Simulation summary

The (001) surface of Y4Ge2N (space group I4/mmm) (7.5 Å film) was studied in r²SCAN, where its mean nearest-neighbour distance equals 2.568 Å, its distance between the top and bottom atomic planes of the slab equals 4.854 Å and its minimum distance between any two atoms equals 2.287 Å. Within HSE, the (100) surface of TiSiO4 (space group P-421m) (4.4 Å film) is found to have a mean nearest-neighbour distance of 1.727 Å, a distance between the top and bottom atomic planes of the slab of 3.977 Å and a minimum distance between any two atoms of 1.680 Å. Within HSE06+D3, a sheet of ZrS3 (space group P21/m) (2 layers) is found to have a mean nearest-neighbour distance of 2.322 Å, a separation of the outermost nuclei along the surface normal of 15.02 Å and an avg. interlayer spacing of 9.138 Å. The (11-20) surface of BaSrPtSi (space group R3m) (4.3 Å film) was studied in r²SCAN, where its mean nearest-neighbour distance equals 2.703 Å, its distance between the top and bottom atomic planes of the slab equals 2.669 Å and its minimum distance between any two atoms equals 2.361 Å.